Al-site Sn in Sc2ZnAl2 [P4/mbm, no. 127] (1 in 16) was studied in PBEsol, where its mean density of states in a window of roughly ±0.4 eV centred on EF equals 0.526 states/eV per atom.